reaction Mo(NH3)Cp2* → MoCp2* + NH3* on Mo/N-terminated β-Mo2N(001) | harmonic transition-state theory on rev-vdW-DF2 (remark: this method missed its lab check on barriers; an adsorbate's ring lies on the surface, and has nearly left its metal; the barrier may be far too high, as the path may not begin at the reactant's lowest pose) | log10 of the rate constant of the forward reaction in s⁻¹ at 200 °C: 5.7 | log10 of the rate constant of the forward reaction in s⁻¹ at 300 °C: 6.9 | log10 of the rate constant of the forward reaction in s⁻¹ at 400 °C: 7.8
non-crystalline In–Ga–Zn oxide with [In]:[Ga]:[Zn] = 5:1:6, Zn atom (bonded to 5 O; 3.57 Å from the defect) at an O vacancy holding one H (charge +1; as H on metal; the missing O was bonded to 3 In and 1 Zn; nearest metals Zn at 2.0 Å, In at 2.3 Å, In at 2.4 Å, In at 2.8 Å and In at 2.8 Å) | HSE06 on r²SCAN geometries (remark: such values missed their lab check; a learned potential made the glass; the sign means little, as η is near 1) | C_Q (e²qQ/h) of ⁶⁷Zn: -18.5 MHz
bcc Mo(110) / 4 atomic planes of CsCl-type NiAl(110) / bcc Mo(110) junction, bottom-to-top order, 6:4:6 commensurate interface supercell (surface cells per layer), max. strain 3.1%, layer-to-layer twist of close-packed rows 16°, then 16° | PBEsol + Landauer transport (remark: the same calculation in r2SCAN missed its lab check on sharp joins of pure metals; an idealized interface) | RA: 2.47 fΩ m² | average electron reflection coefficient: 74.2 % | area-normalized Landauer conductance: 0.3007 ×10¹⁵ S/m²
rhombohedral BaTiO₃, Y at the Ti position | DD-RSH-CAM | shortest Y–O separation, defect charge +1: 2.15 Å | Δr(Y) from the lattice site, q = +1: 0.20 Å | shortest Y–O separation, defect charge -1: 2.18 Å | Δr(Y) from the lattice site, q = -1: 0.13 Å
aqueous-phase scission of the titanium–oxygen bond in Ti(OH)₃-OTi(OH)₃ (a molecular model for TiO₂) by the Cl⁻ ion, 3 added explicit waters, c(etchant) = 1 mol/L, via initial addition of the new group to the metal | r²SCAN-D4/SMD//B3LYP-D4 (remark: this method missed its lab check; the change with temperature is unreliable; the metal has fewer neighbors than in many solids, so may react far more easily than its film; the metal may hold too few waters; ωB97M-V's barriers on metals are below measured ones; forms with a further bridge, which can be much lower, were left out) | log10 of the pseudo-first-order Eyring rate constant per bond in s⁻¹ at 80 °C and 1 mol/L etchant: 2.7
cubic InP (space group F4̄3m), Pt at the In position, energetically preferred configuration in each charge state | DD-r²SCAN (remark: the spin is unsure) | lowest principal value of the force dipole tensor at defect charge q = -1, Fermi level at the top of the valence band (positive when it dilates the crystal): -8.6 eV | intermediate principal value of the elastic dipole tensor (positive = expansive) for charge state -1, Fermi level at the VBM: -8.1 eV | most positive principal value of the elastic dipole tensor for charge state -1, Fermi level pinned at the VBM (positive for an expansive defect): -2.0 eV
zircon (ZrSiO₄), N at the O position, charge +3, spin 1, about C1 symmetry, nucleus: Zr with 8 O at 2.02 to 2.71 Å, 3.68 Å from the atom with the most spin | r²SCAN on HSE06 geometries (remark: this charge is never the stable one; a lower, rearranged state exists; the isotropic part lacks core polarization; in a test radical the isotropic part was over 25% off the all-electron value) | ⁹¹Zr anisotropic hyperfine coupling constant b (A∥ = a + 2b): -0.62 MHz
clean rutile TiO₂(110), ordered monolayer of the thiol C12H23F3S (R-SH → RS* + H*, R = 12,12,12-trifluorododecyl, H* on a surface anion), packing density 3.92 molecules/nm², 3 per supercell | r²SCAN+rVV10 on rev-vdW-DF2 geometries (remark: not checked against measurements; sensitive to the slab's thickness; not every molecule is bonded to the surface; protons moved, so the layer isn't quite the equation's product) | monolayer formation energy per molecule from the uncoated substrate and the vapor (negative values favorable): -1.73 eV
amorphous indium zinc oxide with an atomic In:Zn ratio of 1:2, O atom (bonded to 1 In and 3 Zn; 3.47 Å from the defect) (the higher in coupling of 2 such) at an O vacancy with one H 4.2 Å away (charge -1; as H on metal; the missing O was bonded to 2 In and 2 Zn; the metals nearest to the vacant site are In at 1.6 Å, Zn at 2.0 Å, Zn at 2.5 Å, In at 3.1 Å and Zn at 3.3 Å) | LAK on r²SCAN geometries (remark: such values missed their lab check; a learned potential made the glass; it may ionize in a larger cell; metals trap two of the electrons, and in HSE06 such forms are almost never as stable as charge +1) | ¹⁷O quadrupole coupling C_Q (eQV_zz/h): -1.73 MHz
amorphous gallium zinc oxide with an atomic Ga:Zn ratio of 2:1, 14 O atoms (those within 4 Å of the defect) at an O vacancy holding one H (charge -1; as H on metal; the missing O was bonded to 2 Ga and 2 Zn; nearest metals Ga at 1.8 Å, Zn at 2.1 Å, Zn at 2.1 Å, Ga at 2.4 Å and Ga at 3.3 Å) | r2SCAN (remark: not checked against measurements; a learned potential made the glass; metals trap two of the electrons; includes a lasting rearrangement of the glass; without the cell's charged background, about 0.2 eV higher per unit of positive charge) | average initial-state O 1s BE shift vs. the same atoms in the defect-free cell: -0.09 eV
N₂ on Cl-precovered Ir(111) (7.8 Cl/nm²), 1.03 nm² of surface per periodic cell | rev-vdW-DF2 (remark: the layer rearranges into a higher form than its reference, and a lower one may exist; the search may have missed a lower arrangement of the layer) | net Bader charge of the adsorbate: -0.11 e | change in work function due to adsorption: -0.04 eV | ω_max of the adsorbate (harmonic): 2189 cm⁻¹
a-InGaZnO₄ with 6.9 OH/nm², reaction O-Zr(C5H5)(NMe2)2* + H2O → O-Zr(C5H5)(NMe2)(OH)* + HNMe2 (co-reactant's ligand exchange; following O-H* + ZrCp(NMe2)3 → O-Zr(C5H5)(NMe2)2* + HNMe2; the grafted Zr is bonded to two O of the surface), cell cross-section 1.16 nm² parallel to the surface | rev-vdW-DF2//r²SCAN+rVV10 (remark: r2SCAN+rVV10 missed its lab check on barriers; a higher saddle may lie on the way; a lower path may exist; one patch of a glass that a learned potential made; the saddle may be that of another motion) | ΔE‡ (from the adsorbed state): 0.74 eV | ETS − E(separated reactants): -0.14 eV | reverse barrier height with respect to the products in their adsorbed state: 0.87 eV
the transition state of the gas-phase protolysis Ti(CH3)2Cp2 + HI → Ti(CH3)2CpI + CpH, singlet path, step 1 of 2 | ωB97X-D3(BJ) | distance between the Ti and C atoms whose bond is broken in the reaction: 2.48 Å | Ti–C Mayer BO (bond cleaved in the reaction): 1.36 | distance between the H and I atoms whose bond is broken in the reaction: 2.13 Å | H–I Mayer BO (bond cleaved in the reaction): 0.45 | titanium–iodine distance for the bond that the reaction forms: 4.22 Å | bond order (Mayer) of the Ti–I bond formed on going from reactants to products: 0.09
α-cristobalite SiO₂(101) slab with 4.9 single Si–OH groups per square nanometer of surface, reaction O-Si(OMe)3* + H2O → O-Si(OH)(OMe)2* + MeOH (co-reactant's ligand exchange; following O-H* + Si(OMe)4 → O-Si(OMe)3* + MeOH; the grafted Si is bonded to one O of the surface), calculated in a cell of 1.63 square nanometers | transition-state theory on HSE06-D3(BJ)//r²SCAN+rVV10 (remark: r2SCAN+rVV10 missed its lab check on barriers; a higher saddle may lie on the way) | log10 of the reaction rate per free site (s⁻¹) from the gas phase at 1 Torr and 100 °C: -7.4 | log10 of the reaction rate per free site (s⁻¹) from the gas phase at 1 Torr and 200 °C: -5.9 | log10 of the reaction rate per free site (s⁻¹) from the gas phase at 1 Torr and 300 °C: -4.9 | log10 of the reaction rate per free site (s⁻¹) from the gas phase at 1 Torr and 400 °C: -4.2 | base-10 log of the elementary-step rate constant, in s⁻¹, from the adsorbed initial state at 100 °C: -5.9 | base-10 log of the elementary-step rate constant, in s⁻¹, from the adsorbed initial state at 200 °C: -2.4
the reaction Ru(Me-amd)2(CO)2* → Ru(Me-amd)(CO)2* + Me-amd* on Ru(10-15) precovered with 10.6 B per nm², 1.69 nm² cell, Me-amd: N,N'-dimethylacetamidinate | RPBE//rev-vdW-DF2 (remark: the surface itself rearranges; the search may have missed a lower arrangement of the layer; only an estimate, as no saddle converged) | energy of the activated complex relative to the reactant in the gas phase: -0.70 eV
trigonal N1 Ta2 (space group P3̄m1), free-standing wire, 1.08 nm across and running along [21̄1̄0],, Ta₁₄N₇ per period, 21 atoms in total | RPBE on rescaled r²SCAN geometries | g(EF), electronic density of states per atom at the Fermi level: 0.493 states/(eV atom)
cubic Mo (space group Im3̄m), Pb impurity on the (110) surface, unreconstructed vicinal (5 4 1̄) surface, steps along [11̄1], terrace width 11.5 Å, one Pb per 8.1 Å of step length, Pb substituting for a step-edge Mo atom | PBEsol | height relative to the unrelaxed step edge: 0.40 Å | in-plane offset Δx from the unrelaxed step edge in the step-down direction: 0.20 Å | minimum Pb-Mo distance: 2.82 Å
amorphous indium gallium oxide with an atomic In:Ga ratio of 1:2, O atom (bonded to 1 In and 2 Ga; 3.06 Å from the defect) at an O vacancy holding one H (charge +1; as H on metal; the missing O was bonded to 2 In and 1 Ga; nearest metals Ga at 1.9 Å, In at 2.7 Å, Ga at 3.0 Å, Ga at 3.2 Å and In at 3.2 Å) | r2SCAN (remark: not checked against measurements; a learned potential made the glass; without the cell's charged background, about 0.2 eV higher per unit of positive charge; with the core hole its sign may differ) | initial-state O 1s core-level shift (CLS) from the mean O binding energy in the defect-free film: -0.45 eV | initial-state ΔBE(O 1s) vs. the same atom without the defect: -0.06 eV
wurtzite AlN (space group P63mc), Ga on Al's site next to Ge on Al's site, charge -1 | r2SCAN | Q_N (Bader, single atom at r = 5.6 Å from the defect centre): -2.41 e
gas-phase ligand-exchange reaction B(CH₂CH₃)₂(CH₃) + Zn(C₂H₅)₂ → B(CH₂CH₃)₃ + Zn(C₂H₅)(CH₃) | transition-state theory with Eckart tunneling on PW6B95-D3(BJ)//ωB97X-D3(BJ) (remark: not checked against measurements) | log₁₀[k∞(100 °C)/(cm³ molec⁻¹ s⁻¹)]: -19.2 | log₁₀[k∞(200 °C)/(cm³ molec⁻¹ s⁻¹)]: -18.6 | log₁₀[k∞(300 °C)/(cm³ molec⁻¹ s⁻¹)]: -18.3 | log₁₀[k∞(400 °C)/(cm³ molec⁻¹ s⁻¹)]: -18.0
ordered Hf₀.₅Zr₀.₅O₂ (space group Pc), W–vacancy complex (W_{Hf}–Va_{O}), -2 charge state, polar o-phase, Hf and Zr ordered on alternate (001) planes, O site with O–Zr = 2.04–2.16 Å (×2) and O–Hf = 2.13 Å (×1) | r2SCAN (remark: such values missed their lab check) | initial-state O 1s core-level binding energy shift relative to the pristine crystal for an atom 4.0 Å from the defect center: -0.43 eV | initial-state O 1s core-level binding energy shift relative to the pristine crystal for an atom 4.6 Å from the defect center: -0.39 eV
non-crystalline In–Ga–Zn oxide with [In]:[Ga]:[Zn] = 4:1:1, Ga atom (bonded to 4 O; 3.82 Å from the defect) at an O vacancy (charge 0; the missing O was bonded to 2 In and 1 Ga; nearest metals Ga at 1.6 Å, In at 1.8 Å, In at 2.5 Å, In at 3.3 Å and In at 3.5 Å) | LAK on r²SCAN geometries (remark: such values missed their lab check; a learned potential made the glass; the sign means little, as η is near 1) | C_Q(⁷¹Ga): 7.8 MHz
an extra Ni atom in porous organosilicate glass (SiCOH) with two methyl groups to three Si, charge 0, mean over cells | HSE06 on r²SCAN geometries (remark: not checked against measurements; the glass is a bond-switching model; a saddle is unconfirmed) | barrier for 10 Å migration out of its deepest site: 1.57 eV
Si dangling bond back-bonded to two Si and one O near the HfO₂/Si(001) interface, 0.6 Å into the Si from interface 2, the lower (001) face of Si against HfO2, total charge -1, reaction: Si-H → H in one of that atom's back bonds | HSE06 (remark: one path at one site in one model; a carrier stays in the bands, so the reacting atoms have another charge; this method missed its lab check) | barrier for the forward reaction: 2.10 eV | activation energy for the reverse reaction, Ea,r: 0.11 eV | reaction energy: 1.98 eV